Calculated properties

KNH₂ (P2₁/m, No. 11), (111̄) facet / r2SCAN meta-GGA / surface energy 0.13 J/m2
CaAgAsO₄ (Cmcm, No. 63) / r2SCAN meta-GGA / calculated band gap 1.91 eV
Zn₃Ga₈O₃N₈HF (Cmc2₁, No. 36) / HSE06+D3 / net magnetic moment 0.00 μB/atom
NaInSe₂ (R3̄m, No. 166), (213̄4) facet / r²SCAN+rVV10 / surface energy 0.51 J/m2
Ba₄Sr(O₂)₅ (I4/m, No. 87) / r2SCAN meta-GGA / calculated band gap 2.82 eV
RbY₂Te₃ (P6₃/mmc, No. 194) / r²SCAN+rVV10 / volume 34.4 Å³/atom
B3As2P (Cmc21) / HSE06 hybrid DFT / calculated band gap 1.80 eV
Cs₃SbO (P4̄m2, No. 115), (001) facet / r2SCAN meta-GGA (remark: perhaps lowered by a distortion) / surface energy 0.19 J/m2
LiB₆C (Amm2, No. 38), interstitial H / the study of a defect (r²SCAN+rVV10, against HSE06's band edges) / defect's formation energy in mid-gap, under the growth that favours it 2.01 eV / formation energy of interstitial H⁺ at the valence-band top 0.98 eV
Ni₅Nb₄O₁₅ (P3̄, No. 147), (0001) facet, slab: large / the study of adsorption in HSE06+D4 (starting from r²SCAN's structures) / adsorption energy of OH by HSE06+D4 1.24 eV
Rb₃GdSc₂O₆ (C2/m, No. 12) / r²SCAN+U, at the ground state's structure / estimated depth of Ce³⁺'s 5d level below the conduction band 0.23 eV
Mg₄Zr₄Ta₂Mo₆In₂C₉ (C2/m, No. 12) / r2SCAN meta-GGA / formation energy -0.46 eV/atom
Sn₆As₄OS (Pm, No. 6), (201) facet / r2SCAN meta-GGA / surface energy 0.28 J/m2
CsGaC₉Te₂ (P2₁/c, No. 14) / r²SCAN+rVV10 / volume 19.6 Å³/atom
SnTe (P2₁3, No. 198) / r²SCAN+rVV10 / bulk modulus 23 GPa; vs experimental value: SnTe (cubic, Fm-3m): bulk modulus = 45.7 GPa (single crystal, 80 K, from single-crystal elastic constants)
AlNbCl8 (P41) / r²SCAN+rVV10 / volume 29.6 Å³/atom
pyrite-type GeN₂ / r2SCAN meta-GGA / formation energy 0.20 eV/atom
LaC₄ (C2/m, No. 12) / r²SCAN+rVV10 / net magnetic moment 0.00 μB/atom
BiSn5Se6 (P21/m), (100) surface / optB86b-vdW / work function 3.94 eV
Lu₃Ga₅O₁₂ (Ia3̄d, No. 230), interstitial H / r2SCAN meta-GGA / binding energy of one added H atom -2.57 eV / volume that one added H atom takes up 8.4 Å³ / change of the cell's net moment with one H atom added 0.00 μB
Cs₇GeAs₇S₁₅ (P1, No. 1) / r²SCAN+rVV10 / volume 31.6 Å³/atom
Rh₃Te₈ (R3̄, No. 148), (213̄1) facet / r²SCAN+rVV10 / surface energy 0.83 J/m2
alpha-Mg₂P₂O₇ (P2₁/c, No. 14) / r2SCAN meta-GGA / shear modulus 68 GPa / Young's modulus 171 GPa
K₂CuV₂O₆(O₂) (Pc, No. 7) / r²SCAN+U / bulk modulus 31 GPa
Ho₃Pt₂ (P4/mbm, No. 127), (210) facet / r2SCAN meta-GGA / surface energy 1.22 J/m2
NaAgAl₂O₄ (P3̄m1, No. 164), put: acceptor, on: anion, density: 19, kelvin: 700, level: hse06 / the equilibrium of acceptors and holes (r²SCAN+rVV10, with HSE06's dopant levels and band edges) (remark: for the dopant alone) / log10 of the free holes per cm³ at 700 K 16.4 / Fermi level at 700 K, above the valence-band top 0.76 eV
BaPd₃S (Pm3̄m, No. 221) / r2SCAN meta-GGA / density 7.72 g/cm³ / energy above competing phases 280 meV/atom / cohesive energy 4.15 eV/atom
Mg₈Mo₁₆O₃₁N (P1, No. 1) / r²SCAN+U / volume 12.1 Å³/atom
AcCuSb₂ (I4/mmm, No. 139), (101) facet / r²SCAN+rVV10 / work function 4.25 eV
Pd₂RhTe₃ (Pnma, No. 62) / r2SCAN meta-GGA / bulk modulus 112 GPa
ScCu₂Al (Fm3̄m, No. 225) / r2SCAN meta-GGA / formation energy -0.43 eV/atom
RaCO₃ (Pbcm, No. 57), (010) facet / r²SCAN+rVV10 / surface energy 0.35 J/m2